With r2SCAN+rVV10, we obtain for TlAgZrCl6 (P-31c) a VB1–VB2 splitting of 0.03 eV.
Calculations on BaGeSe2 (C2/c) with r2SCAN+rVV10 yield a shortest Ge–Se distance of 2.53 Å and a shortest Ba–Se distance of 3.23 Å.
Calculations on Cd2GeP4 (Pnma) with r2SCAN meta-GGA yield a C11 of 84.1 GPa, a C12 of 29.0 GPa, a C13 of 47.3 GPa, a C22 of 131 GPa, a C23 of 45.2 GPa and a C33 of 111 GPa.
With r2SCAN meta-GGA, we obtain for RbLiGeF6 (P312) a density-of-states mass of conduction electrons of 0.67 m_0, a Nc at 300 K of 1.4e+19 cm^-3, a spacing of the two lowest CBs of 2.68 eV, a hole mass of 36 m_0, a mh* (DOS) of 38 m_0 and an effective density of states in the valence band at 300 K of 5.8e+21 cm^-3.